First-principles data

## monoclinic In<sub>2</sub>PSb (C2/m, monoclinic)
PET-OMat-S (machine-learned potential) results
Voigt–Reuss–Hill shear modulus: 18.64 GPa
VRH Young's modulus: 49.74 GPa
Poisson's ratio (Voigt–Reuss–Hill average): 0.334
longitudinal sound velocity v<sub>l</sub> (polycrystalline): 3.444 km/s
v<sub>t</sub> (polycrystal): 1.718 km/s
elastic Debye temperature θ<sub>D</sub>: 195.9 K

## triclinic zinc orthovanadate (Zn<sub>3</sub>V<sub>2</sub>O<sub>8</sub>) (P-1, triclinic)
CHGNet 0.3.0 (machine-learned potential) results
Voigt–Reuss–Hill shear modulus: 16.46 GPa
VRH Young's modulus: 43.58 GPa
Poisson's ratio (Voigt–Reuss–Hill average): 0.324
longitudinal sound velocity v<sub>l</sub> (polycrystalline): 3.913 km/s
v<sub>t</sub> (polycrystal): 1.997 km/s
elastic Debye temperature θ<sub>D</sub>: 282.0 K

## RuIr2Zn6Pd3 (Cmmm)
PET-MAD-S 1.6 (machine-learned potential) results
Voigt–Reuss–Hill shear modulus: 58.90 GPa
VRH Young's modulus: 157.8 GPa
ω<sub>max</sub>(Γ) of the simulation cell: 228.6 cm⁻¹
Poisson's ratio (Voigt–Reuss–Hill average): 0.340
longitudinal sound velocity v<sub>l</sub> (polycrystalline): 4.477 km/s
v<sub>t</sub> (polycrystal): 2.206 km/s

## AuIn5S4Se4 (P-42m)
PBEsol results
Voigt–Reuss–Hill shear modulus: 13.91 GPa
VRH Young's modulus: 36.29 GPa
C<sub>11</sub>: 45.18 GPa
C<sub>12</sub>: 29.41 GPa
C<sub>13</sub>: 23.02 GPa
C<sub>33</sub>: 39.52 GPa

## Cd3Hg2S2Te3 (Imm2)
Stillinger-Weber (force field) results
Voigt–Reuss–Hill shear modulus: 21.95 GPa
VRH Young's modulus: 57.23 GPa
Poisson's ratio (Voigt–Reuss–Hill average): 0.304
longitudinal sound velocity v<sub>l</sub> (polycrystalline): 3.443 km/s
v<sub>t</sub> (polycrystal): 1.828 km/s
elastic Debye temperature θ<sub>D</sub>: 195.8 K

## tetragonal Mn<sub>2</sub>Fe<sub>2</sub>Ni (I4mm, tetragonal)
SevenNet-0 (machine-learned potential) results
Voigt–Reuss–Hill shear modulus: 106.6 GPa
VRH Young's modulus: 285.0 GPa
C<sub>11</sub>: 532.4 GPa
C<sub>12</sub>: 164.0 GPa
C<sub>13</sub>: 225.9 GPa
C<sub>33</sub>: 351.1 GPa

## rhombohedral Ga<sub>5</sub>PAsSb<sub>3</sub> (R3m, rhombohedral)
PET-OMat-S (machine-learned potential) results
Voigt–Reuss–Hill shear modulus: 30.94 GPa
VRH Young's modulus: 77.14 GPa
C<sub>11</sub>: 96.24 GPa
C<sub>12</sub>: 31.21 GPa
C<sub>13</sub>: 23.75 GPa
C<sub>33</sub>: 107.1 GPa

## orthorhombic Zn<sub>4</sub>SSe<sub>2</sub>Te (Amm2, orthorhombic)
Stillinger-Weber (force field) results
Voigt–Reuss–Hill shear modulus: 34.15 GPa
VRH Young's modulus: 89.63 GPa
ω<sub>max</sub>(Γ) of the simulation cell: 413.4 cm⁻¹
Poisson's ratio (Voigt–Reuss–Hill average): 0.312
longitudinal sound velocity v<sub>l</sub> (polycrystalline): 4.955 km/s
v<sub>t</sub> (polycrystal): 2.589 km/s

## La2CF2 (P-3m1)
PET-MAD-S 1.6 (machine-learned potential) results
Voigt–Reuss–Hill shear modulus: 43.64 GPa
VRH Young's modulus: 113.2 GPa
C<sub>11</sub>: 147.4 GPa
C<sub>12</sub>: 77.39 GPa
C<sub>13</sub>: 58.15 GPa
C<sub>33</sub>: 157.7 GPa

## Cd3Zn4Se7 (R3)
PET-OMat-S (machine-learned potential) results
Voigt–Reuss–Hill shear modulus: 21.34 GPa
VRH Young's modulus: 56.04 GPa
C<sub>11</sub>: 83.54 GPa
C<sub>12</sub>: 35.50 GPa
C<sub>13</sub>: 30.52 GPa
C<sub>33</sub>: 89.76 GPa

## hexagonal NaIBr<sub>2</sub> (P6<sub>3</sub>/mmc, hexagonal)
MACE-MPA-0 (machine-learned potential) results
Voigt–Reuss–Hill shear modulus: 3.81 GPa
VRH Young's modulus: 10.11 GPa
C<sub>11</sub>: 10.04 GPa
C<sub>12</sub>: 4.24 GPa
C<sub>13</sub>: 10.17 GPa
C<sub>33</sub>: 43.14 GPa

## rhombohedral Gd<sub>3</sub>GaO<sub>6</sub> (R3, rhombohedral)
PBEsol results
Voigt–Reuss–Hill shear modulus: 54.18 GPa
VRH Young's modulus: 144.3 GPa
ω<sub>max</sub>(Γ) of the simulation cell: 601.2 cm⁻¹
largest atomic spin magnetic moment: 6.859 Bohr magnetons
energy of mixing ΔE<sub>mix</sub> (reference states: Ga<sub>2</sub>O<sub>3</sub> and Gd<sub>2</sub>O<sub>3</sub>, both in space group R-3c): 59.47 meV/atom
Poisson's ratio (Voigt–Reuss–Hill average): 0.331

## cubic Mg<sub>2</sub>LaAg (F-43m, cubic)
SevenNet-l3i5 (machine-learned potential) results
Voigt–Reuss–Hill shear modulus: 13.70 GPa
VRH Young's modulus: 37.22 GPa
C<sub>11</sub>: 58.06 GPa
C<sub>12</sub>: 36.79 GPa
C<sub>44</sub>: 16.22 GPa
Poisson's ratio (Voigt–Reuss–Hill average): 0.359

## orthorhombic Ta<sub>2</sub>W<sub>3</sub>Mo (Amm2, orthorhombic)
EAM (force field) results
Voigt–Reuss–Hill shear modulus: 115.6 GPa
VRH Young's modulus: 301.1 GPa
ω<sub>max</sub>(Γ) of the simulation cell: 229.3 cm⁻¹
energy of mixing ΔE<sub>mix</sub> (reference states: W<sub>5</sub>Mo and Ta<sub>5</sub>Mo, both in space group Cmmm): 0.468 meV/atom
Poisson's ratio (Voigt–Reuss–Hill average): 0.302
longitudinal sound velocity v<sub>l</sub> (polycrystalline): 4.904 km/s

## rhombohedral Mg<sub>2</sub>AsPS<sub>6</sub> (R3, rhombohedral)
MACE-MPA-0+D3(BJ) (machine-learned potential) results
Voigt–Reuss–Hill shear modulus: 18.04 GPa
VRH Young's modulus: 45.31 GPa
C<sub>11</sub>: 105.6 GPa
C<sub>12</sub>: 30.46 GPa
C<sub>13</sub>: 6.99 GPa
C<sub>33</sub>: 32.21 GPa

## monoclinic Bi<sub>3</sub>Tl<sub>3</sub>Se<sub>2</sub>STe<sub>3</sub> (Cm, monoclinic)
PET-OMat-S (machine-learned potential) results
Voigt–Reuss–Hill shear modulus: 14.52 GPa
VRH Young's modulus: 37.07 GPa
Poisson's ratio (Voigt–Reuss–Hill average): 0.277
longitudinal sound velocity v<sub>l</sub> (polycrystalline): 2.495 km/s
v<sub>t</sub> (polycrystal): 1.386 km/s
elastic Debye temperature θ<sub>D</sub>: 143.0 K

## tetragonal ZrIr<sub>2</sub>Zn (P4/mmm, tetragonal)
MACE-MPA-0 (machine-learned potential) results
Voigt–Reuss–Hill shear modulus: 95.00 GPa
VRH Young's modulus: 249.0 GPa
C<sub>11</sub>: 325.8 GPa
C<sub>12</sub>: 158.6 GPa
C<sub>13</sub>: 180.5 GPa
C<sub>33</sub>: 279.8 GPa

## tetragonal Cu<sub>2</sub>GaAlSe<sub>4</sub> (I-42m, tetragonal)
MACE-MPA-0 (machine-learned potential) results
Voigt–Reuss–Hill shear modulus: 25.28 GPa
VRH Young's modulus: 66.68 GPa
C<sub>11</sub>: 80.25 GPa
C<sub>12</sub>: 51.28 GPa
C<sub>13</sub>: 50.83 GPa
C<sub>33</sub>: 86.18 GPa

## Ba2SrO3 (P-3m1)
PET-OMAD-S (machine-learned potential) results
Voigt–Reuss–Hill shear modulus: 41.14 GPa
VRH Young's modulus: 104.5 GPa
C<sub>11</sub>: 126.9 GPa
C<sub>12</sub>: 48.05 GPa
C<sub>13</sub>: 50.50 GPa
C<sub>33</sub>: 127.7 GPa

## K2TaBiO6 (Fm-3m)
MACE-MPA-0 (machine-learned potential) results
Voigt–Reuss–Hill shear modulus: 86.11 GPa
VRH Young's modulus: 208.7 GPa
C<sub>11</sub>: 269.1 GPa
C<sub>12</sub>: 46.59 GPa
C<sub>44</sub>: 72.50 GPa
Poisson's ratio (Voigt–Reuss–Hill average): 0.212

## orthorhombic HgZn<sub>4</sub>S<sub>4</sub>Se (Imm2, orthorhombic)
PET-OMat-S (machine-learned potential) results
Voigt–Reuss–Hill shear modulus: 27.75 GPa
VRH Young's modulus: 72.36 GPa
Poisson's ratio (Voigt–Reuss–Hill average): 0.304
longitudinal sound velocity v<sub>l</sub> (polycrystalline): 4.424 km/s
v<sub>t</sub> (polycrystal): 2.349 km/s
elastic Debye temperature θ<sub>D</sub>: 278.5 K

## HgZn4S3Te2 (Imm2)
Stillinger-Weber (force field) results
Voigt–Reuss–Hill shear modulus: 26.05 GPa
VRH Young's modulus: 70.66 GPa
Poisson's ratio (Voigt–Reuss–Hill average): 0.356
longitudinal sound velocity v<sub>l</sub> (polycrystalline): 4.570 km/s
v<sub>t</sub> (polycrystal): 2.160 km/s
elastic Debye temperature θ<sub>D</sub>: 250.2 K

## orthorhombic W<sub>2</sub>RuPt (Pmmm, orthorhombic)
MACE-MPA-0 (machine-learned potential) results
Voigt–Reuss–Hill shear modulus: 152.5 GPa
VRH Young's modulus: 392.4 GPa
Poisson's ratio (Voigt–Reuss–Hill average): 0.286
longitudinal sound velocity v<sub>l</sub> (polycrystalline): 5.327 km/s
v<sub>t</sub> (polycrystal): 2.915 km/s
elastic Debye temperature θ<sub>D</sub>: 389.4 K

## rhombohedral MgZn<sub>4</sub>S<sub>4</sub>Te (R3m, rhombohedral)
PBEsol results
Voigt–Reuss–Hill shear modulus: 27.22 GPa
VRH Young's modulus: 71.72 GPa
C<sub>11</sub>: 105.3 GPa
C<sub>12</sub>: 49.02 GPa
C<sub>13</sub>: 40.47 GPa